Simulation summary

With HSE, we obtain for the In–Fe complex (In_Ga–Fe_Ga) in wurtzite gallium nitride (charge 0, spin 5/2, about Cs symmetry, nucleus: Ga with 4 N at 1.94 to 1.96 Å, 3.19 Å from the atom with the most spin, mean of 2 alike) (remark: the sign means little, as η is near 1) a quadrupole coupling eQVzz/h of ⁶⁹Ga of -1.98 MHz and a field-gradient asymmetry η of 0.96.
Calculations on a Sr dopant on a Ga site (Sr_Ga) in monoclinic gallium oxide (charge +1, spin 1, on the Ga site with 6 O at a mean 2.00 Å, about Cs symmetry, nucleus: Ga with 4 O at 1.81 to 1.89 Å, 1.89 Å from the atom with the most spin, mean of 2 alike) with HSE (remark: a lower, rearranged state exists) yield a quadrupole coupling eQVzz/h of ⁶⁹Ga of 23.5 MHz, a field-gradient asymmetry η of 0.77, a net spin on the atom (in its Voronoi cell) of -0.004 electrons, a net s spin on the atom (in its PAW sphere) of -0.004 electrons, a net p spin on the atom (in its PAW sphere) of -0.006 electrons and a net d spin on the atom (in its PAW sphere) of 0.004 electrons.